Computed values

Formula & Case & Theory & Remark & Log10 of the rate of crossing the barrier in s⁻¹ (from the gas at 1 Torr, per free site, 25 °C) & Log10 of the rate of crossing the barrier in s⁻¹ (from the gas at 1 Torr, per free site, 250 °C) & Log10 of the rate of crossing the barrier in s⁻¹ (from the gas at 1 Torr, per free site, 600 °C) & Log10 of the rate constant of crossing the barrier in s⁻¹ (from the adsorbed state, 25 °C) & Log10 of the rate constant of crossing the barrier in s⁻¹ (from the adsorbed state, 250 °C) & Log10 of the rate constant of crossing the barrier in s⁻¹ (from the adsorbed state, 600 °C) \\
\hline
Si(111) covered by 1 ML H (one per top Si atom) & etch step (*Si)GeH(OH)2 + H2O(g) → *SiH + GeH(OH)3(g) (H2O breaking the last Ge-Si back bond), simulation cell with a 1.15 nm² cross-section parallel to the surface & transition-state theory on r2SCAN+rVV10 & this method missed its lab check on barriers & -21.0 & -11.2 & -5.9 & -16.6 & -4.2 & 2.3 \\